Calculated properties

We ran TASK on In_As near the HfO2/InAs(001) interface with In termination of the InAs (interface 1, upper (001) surface of InAs, cation-terminated, adjoining HfO2: site 8.2 Å within InAs, bonded to 4 In) (remark: one site in one model; one charge is only metastable; includes a wider rearrangement of the stack; not converged with the cell's size; its depth differs with its charge; the same calculation in HSE06 missed its lab check) and found that its transition level above valence band of InAs (+4/+2) is -0.36 eV.